Calculated properties

With r²SCAN+rVV10 with HSE06 band edges, we obtain for Gd at the Cu position in Cu6NbVTe8 (P-42m, tetragonal) (2g (0, 0, 0.25), in the defect's most favourable growth limit) (remark: further charges may be stable) a formation energy for EF in the middle of the band gap of 2.41 eV. With r²SCAN with HSE06 band edges, we obtain for S vacancy in Cu2ZnSiTe2S2 (C2) (in the growth that favours it most) a formation energy for EF in the middle of the band gap of 1.67 eV. Calculations on the Sn vacancy in BaZnSnS4 (Fdd2, orthorhombic) (16b (0.07 0.38 0.29), allowed μi giving the lowest defect E_form) with r²SCAN+rVV10 with HSE06 band edges (remark: further charges may be stable) yield a formation energy for EF in the middle of the band gap of 1.86 eV. With r²SCAN with HSE06 band edges, we obtain for N at the S position in IrS2 (Pnma, orthorhombic) (4c site (0.26, 0.25, 0.68), most favorable growth conditions for this defect) a formation energy for EF in the middle of the band gap of 2.85 eV.